Simulation summary

compound	space group	case	theory	remark	result
theta-aluminium oxide	-	N–N complex (N(O)–N(O)), charge +1, spin 1/2, on the O site with 3 Al at a mean 1.79 Å and the O site with 3 Al at a mean 1.79 Å, about C2h symmetry, nucleus: Al with 3 O at 1.73 to 1.76 Å and 1 N at 1.99 Å, 1.99 Å from the atom with the most spin, mean of 4 alike	HSE06	this charge is never the stable one	²⁷Al C_Q 13.2 MHz; asymmetry parameter of the electric-field-gradient (EFG) tensor 0.65; atomic spin population (Voronoi partitioning) 0.031 electrons; integrated s spin density inside the atomic PAW sphere 0.005 electrons; N_p↑ − N_p↓ in the atom's PAW sphere 0.015 electrons; d-projected spin magnetization within the atom's PAW sphere 0.006 electrons
wurtzite aluminium nitride	P63mc	Mg–vacancy complex (Mg(Al)–Va(Al)), charge -1, spin 3/2, about Cs symmetry, nucleus: Al with 4 N at 1.83 to 1.90 Å, 1.83 Å from the atom with the most spin, mean of 2 alike	r2SCAN on HSE06 geometries	-	²⁷Al C_Q -4.38 MHz; atomic spin population (Voronoi partitioning) 0.002 electrons